Simulation summary

PBEsol on r2SCAN geometries predicts that osmium diffusion via vacancies in cubic Ir (Fm-3m) (replacing iridium, with an iridium-site vacancy as its partner) has a m_Os at the TS of 0 μ_B.